DFT results

Within HSE06 hybrid DFT, an interstitial B atom in 2H-WS₂ is found to have a d_min(B–S), q = +1 of 1.65 Å, a d_min(B–S), q = 0 of 1.66 Å and a d_min(B–S), q = -1 of 1.70 Å. Within RPBE//r2SCAN+rVV10, the reaction O-H* + Si(OEt)4 → O-Si(OEt)3* + EtOH (first ligand exchange) on amorphous SiO₂ with 4.1 OH/nm² (1.45 nm² cell) (remark: not checked against measurements; one patch of a glass that a learned potential made) is found to have a reactant adsorption energy (negative if bound) of -0.01 eV, an E_rxn (separated products vs. separated reactants) of -0.18 eV, a best-site reaction energy including product desorption, from separated reactants to separated products (best of the sites found) of -0.08 eV, an E(adsorbed products) − E(separated reactants), before desorption of -0.11 eV and an energy of desorption of the gaseous product of -0.07 eV. Within HSE06 hybrid DFT, an O vacancy with added H and F near the a-SiO₂/a-InGaZnO₄ interface (model 2) (1.7 Å into the amorphous SiO2 from interface 1) (remark: one site in one model; the defect moves or rebonds away from this site) is found to have a net spin moment, q = +2 of 0.00 Bohr magnetons. An O atom (neighbours In at 2.09 Å (which has 5 O), In at 2.16 Å (6 O), In at 2.19 Å (6 O), In at 2.38 Å (5 O)) in amorphous In-Ga-Zn oxide (In:Ga:Zn = 10:1:1) (defect-free, quenched sample 4, 1 eV broadening, energy scale calibrated to ZnO's measured peak) was studied in LAK with a full core hole on r2SCAN geometries (remark: not checked against measurements; a learned potential made the glass), where its cross section at the 1st of 2 maxima in the O K-edge NEXAFS spectrum equals 1.46 Mb and its peak absorption cross section at the oxygen K edge (2nd peak out of 2) equals 0.62 Mb. An O atom (bonded to 2 Ga and 1 Zn; 3.16 Å from the defect) at interstitial H (charge -1; as H on metal; nearest metals Zn at 1.7 Å, Zn at 1.8 Å, Zn at 2.9 Å, In at 3.0 Å and Ga at 3.6 Å) in low-density non-crystalline InGaZnO₄ (mass density 5.24 g/cm³) was studied in HSE06 on r2SCAN geometries (remark: such values missed their lab check; a learned potential made the glass; usually not the lowest form at this charge; includes a lasting rearrangement of the glass), where its C_Q(¹⁷O) equals 5.51 MHz. Within ωB97X-D3(BJ), gaseous SiH3(OtBu)⁺ (doublet, cation of: (tert-butoxy)silane) is found to have a zero-point vibrational energy of 4.076 eV. Within r2SCAN + SOC, orthorhombic MgPd₂ (Pnma, orthorhombic) (r2SCAN structure, axes b < a < c) is found to have a ballistic conductance per unit area across the (111) plane of 0.395 ×10¹⁵ S/m². tmeda adsorbed on Co(0001) (tmeda: tetramethylethylenediamine) was studied in rev-vdW-DF2 (remark: this method missed its lab check on binding energies), where its harmonic ΔG_ads at 200 °C, 10 Pa equals 0.04 eV, its harmonic ΔG_ads at 300 °C, 10 Pa equals 0.34 eV and its harmonic ΔG_ads at 400 °C, 10 Pa equals 0.64 eV. A surface O atom (bonded to 2 Al, and to B of the adsorbate; 0.1 Å above the adsorbate-free surface's top heavy atom; one of 2 alike) beside the adsorbed product of the step O-H* + O-BCl2* → (O)2BCl* + HCl (earlier: BCl3 binds at O-H and loses Cl as HCl) on hydroxyl-covered (0001) face of alpha-Al₂O₃ bearing 15.3 bridged OH groups per square nanometre (coverage 0.73 per nm²) was studied in PBEsol ΔSCF on r2SCAN+rVV10 geometries (remark: its lab check passed, but had no case like this; the product may have lower forms), where its O 1s core-level binding energy (CLBE, from the surface's pre-adsorption vacuum level, aligned to one measured peak) equals 535.54 eV and its O 1s core-level shift with respect to the substrate line equals 1.20 eV. Within r2SCAN+rVV10, HNEt2 adsorbed on hydroxylated monoclinic ZrO2(-111), with 4.5 bridging OH per nm² (coverage 0.75 per nm², intact) is found to have a substrate deformation energy E_def,sub of 0.19 eV, an adsorbate strain energy (distortion/interaction analysis) of 0.14 eV, an interaction energy (E_int) of the distorted fragments, adsorbate and surface of -1.68 eV and a nonlocal dispersion component of E_ads of -0.45 eV. Within ωB97M-V without VV10//ωB97X-D3(BJ), gaseous ZrCp2 (name: bis(cyclopentadienyl)zirconium) is found to have a permanent dipole moment of 0.93 D. Within HSE06 (relaxed in HSE06), nitrogen substituting for oxygen in amorphous indium gallium zinc oxide (In:Ga:Zn = 1:2:1) (at an O site originally bonded to Ga at 1.82 Å, Ga at 1.87 Å, In at 2.08 Å) (remark: a learned potential made the glass; not checked against measurements, and a related check on crystals missed; the RPA puts such levels lower in energy; one site in one model) is found to have an E_CBM - E(+1/-1) of 1.14 eV.